Computed values

We ran harmonic transition-state theory on RPBE//rev-vdW-DF2 on the reaction CHCCHCCH* + O* → CHCCHCC* + OH* on Ir(100) and found that its log10 of the forward rate constant in s⁻¹ (200 °C, per site at unit coverages) is 3.7, its log10 of the forward rate constant in s⁻¹ (300 °C, per site at unit coverages) is 5.3, its log10 of the forward rate constant in s⁻¹ (400 °C, per site at unit coverages) is 6.5 and its log10 of the backward rate constant in s⁻¹ (300 °C, per site at unit coverages) is 7.3.